Computed values

## amorphous SiO2 with 4.1 OH per nm², reaction [C8H11O2Si]* + Mo(CO)6 → [C8H11O2Si]Mo(CO)5* + CO at a full inhibitor layer of trimethoxy(phenyl)silane (bound by SiPh(OMe)3 + H* → SiC8H11O2* + CH4O; 2.1 per nm²), 1.45 nm² cell, gas at 10 Pa
transition-state theory on r2SCAN+rVV10 results
remark: not checked against measurements; one patch of a glass that a learned potential made; the slab has a lower form; with estimated vibrations
common logarithm of the net per-site reaction rate in s⁻¹ at 150 °C, competition from other reactions ignored: -7.8
common logarithm of the net per-site reaction rate in s⁻¹ at 250 °C, competition from other reactions ignored: -6.2
common logarithm of the net per-site reaction rate in s⁻¹ at 350 °C, competition from other reactions ignored: -5.1

## clean ruthenium (0001) surface, reaction C4H10O3P* + H2O → BuPO3H2 + OH* at a full inhibitor layer of butylphosphonic acid (bound by BuPO3H2 → PC4H10O3* + ½ H2; 5.7 per nm²), lateral cell area 1.57 nm², under 10 Pa of gas
transition-state theory on rev-vdW-DF2//r2SCAN+rVV10 results
remark: r2SCAN+rVV10 missed its lab check on layers' densities and losses; a higher saddle may lie on the way; a lower path may exist; includes a rearrangement of the surface; other bonds change too
common logarithm of the net per-site reaction rate in s⁻¹ at 150 °C, competition from other reactions ignored: -14.2
common logarithm of the net per-site reaction rate in s⁻¹ at 250 °C, competition from other reactions ignored: -11.5
common logarithm of the net per-site reaction rate in s⁻¹ at 350 °C, competition from other reactions ignored: -9.6
common logarithm of the net per-site reaction rate in s⁻¹ at 450 °C, competition from other reactions ignored: -8.2